{"compound": "borophosphosilicate glass with three B and two P to 14 Si (modelled as Si28B6P4O75)", "system": "one H2O molecule, at one cell's lowest site, centred 2.81 Å from the nearest atom of the undisturbed glass, closest contact H to O 1.88 Å, at rest", "method": "r²SCAN+rVV10", "remark": "the glass is a bond-switching model", "highest harmonic vibrational wavenumber of the guest in the rigid glass [cm-1]": 3780, "harmonic wavenumber ν̃ of the 2nd highest guest mode in a rigid glass matrix [cm-1]": 3650, "3rd highest harmonic frequency of the guest (host atoms fixed) [cm-1]": 1640, "rigid-host harmonic frequency ω of guest mode 4 (in descending order of frequency) [cm-1]": 600, "rigid-host harmonic frequency ω of guest mode 5 (in descending order of frequency) [cm-1]": 410, "rigid-host harmonic frequency ω of guest mode 6 (in descending order of frequency) [cm-1]": 380}
{"compound": "polar orthorhombic (Pca21) HfO2 with Co on 9.38% of the cation sites and compensating vacancies on 4.69% of the O sites", "system": "stress-free, one quasi-random Hf29Co3O61 cell, single domain, axis 1 the long one and 3 along the polarization as counted from fluorite", "method": "r²SCAN+rVV10", "remark": "not checked against measurements", "33 component of the piezoelectric strain tensor d [pm/V]": -2.1, "31 component of the piezoelectric strain tensor d [pm/V]": 1.4, "32 component of the piezoelectric strain tensor d [pm/V]": -2.3, "15 component of the piezoelectric strain tensor d [pm/V]": 2.6, "24 component of the piezoelectric strain tensor d [pm/V]": 13.5, "substrate-clamped piezoelectric response d33,f along c [pm/V]": -2.44}
{"compound": "TMIn on the bare MgO(100) surface", "system": "molecular adsorption, coverage 0.71 nm⁻²", "method": "r²SCAN+rVV10", "net Bader charge of the adsorbate [e]": -0.17, "shift in the local vacuum level above the surface upon adsorption [eV]": 0.33}
{"compound": "bond scission in a free SiH3(NiPr2) molecule to form SiH3 and NiPr2", "method": "B2GP-PLYP-D3(BJ)//ωB97X-D3(BJ)", "remark": "not checked against measurements", "bond dissociation energy at 0 K [eV]": 3.73}